Simulation summary

the reaction CH2CF2* → CHCF2* + H* on Rh(100)
functional: RPBE//rev-vdW-DF2
activation barrier from the adsorbed reactant: 0.65 eV
energy of the transition state relative to the gas-phase reactant: 0.10 eV

the reaction Ir(C2H4)2(acac)* → Ir(CH3C(O)CC(CH3)O)(C2H4)2* + H* on Ir(111) precovered with 7.4 O per nm², 1.61 nm² cell, acac: acetylacetonate
functional: rev-vdW-DF2
remark: this method missed its lab check on clean surfaces' barriers
activation barrier from the adsorbed reactant: 1.42 eV
energy of the transition state relative to the gas-phase reactant: -0.22 eV

reaction Ru(CH2CHCH2)2(cod)* → Ru(CH2CHCH2)(CH2CCH2)(cod)* + H* on Ru(0001) precovered with 7.5 CO per nm², 1.59 nm² cell, cod: 1,5-cyclooctadiene
functional: RPBE//rev-vdW-DF2
remark: the reactant is unbound in this method, so this means little
activation barrier from the adsorbed reactant: 0.34 eV